First-principles data

wurtzite-derived zinc titanium nitride
functional: r²SCAN+rVV10
volume: 11.9 Å³/atom

Zr2CSe MAX phase
functional: DFT-r2SCAN
density: 6.88 g/cm³
energy above competing phases: -112 meV/atom
cohesive energy: 6.77 eV/atom
states at Fermi level: 0.17 per eV per atom

Sc2In2S (R-3m), (10-14) surface
functional: DFT-r2SCAN
remark: on (10−14), with the saddle 0.03 eV below the gas
barrier to splitting gaseous NH3 in r2SCAN: 0.00 eV

Mo2NiP (P2_1/m, monoclinic)
functional: DFT-r2SCAN
calculated band gap: 0.00 eV

Ga11Si36BC36N12 (Cm, monoclinic)
functional: DFT-r2SCAN
volume: 10.4 Å³/atom

ordered Hg0.5Cd0.5S (P-4m2, tetragonal)
functional: r²SCAN+rVV10
net moment: 0.00 μB/atom

Be7Al8ReSi8N24 (P1, triclinic)
functional: DFT-r2SCAN
largest atomic moment: 0.28 μB
magnetisation: 0.00 T
lead of parallel spins over the best other order: -2 meV per magnetic atom

Hf2Ge (I4/mcm, tetragonal)
functional: DFT-r2SCAN
elongation of the equilibrium shape: 1
flatness of the equilibrium shape: 1.059
mean surface energy of the equilibrium shape: 2.09 J/m²
formation energy of a 5 nm particle: -0.403 eV per atom
sphericity of the equilibrium shape: 0.96

(11-3)-oriented HfNi3Si2 surface (C2/m, monoclinic)
functional: DFT-r2SCAN
adsorption energy of H by r2SCAN: -0.83 eV
adsorption energy of S by r2SCAN: -2.497 eV
adsorption energy of H less that of S by r2SCAN: 1.67 eV

Fe3NiSi (R3m, rhombohedral)
functional: DFT-r2SCAN
volume: 11.2 Å³/atom

NaCuSe2 (Pnnm, orthorhombic)
functional: DFT-r2SCAN
net moment: 0.00 μB/atom

Ga4PbSb2Te (I-42m)
functional: r²SCAN+rVV10
bulk modulus: 47 GPa

KRuP (P4/nmm, tetragonal)
functional: DFT-r2SCAN
calculated band gap: 0.00 eV

ErMn6Sn6 (P6/mmm)
functional: DFT-r2SCAN
energy of formation: -0.18 eV/atom

PtTe7Se32 (P1, triclinic)
functional: r²SCAN+rVV10
energy of formation: 0.08 eV/atom

(100)-oriented CaPt4Si2 surface (P4_2/mnm, tetragonal)
functional: DFT-r2SCAN
work function: 3.21 eV

MnIn7V8O32 (P-1, triclinic)
functional: DFT-HSE06
energy of formation: -2.13 eV/atom

Ti5Ga3O (P6_3/mcm, hexagonal)
functional: DFT-r2SCAN
remark: the magnetic order is undecided
net moment: 0.00 μB/atom

Ce2CdSb4 (P-4m2, tetragonal)
functional: r²SCAN+rVV10
net moment: 0.00 μB/atom

NbPd6In (P4/mmm, tetragonal)
functional: DFT-r2SCAN
shear modulus: 80 GPa
Young's modulus: 209 GPa

Ba2W2N5 (P2_1/c, monoclinic)
functional: DFT-r2SCAN
shear modulus: 30 GPa
Young's modulus: 77 GPa

stannite Cu2ZnSiTe4 (I-42m)
functional: r²SCAN+rVV10
elongation of the equilibrium shape: 1
flatness of the equilibrium shape: 1.066
share of the equilibrium shape on its main form of face: 41 %
mean surface energy of the equilibrium shape: 0.55 J/m²
formation energy of a 5 nm particle: -0.093 eV per atom
sphericity of the equilibrium shape: 0.95

Mg7FeVMo15O56 (P1)
functional: r²SCAN+U
shear modulus: 26 GPa
Young's modulus: 67 GPa

HgZn2Te3 (Cc), (010) surface
functional: the study of adsorption in HSE06+D4 (starting from r²SCAN's structures)
adsorption energy of H by HSE06+D4: 1.37 eV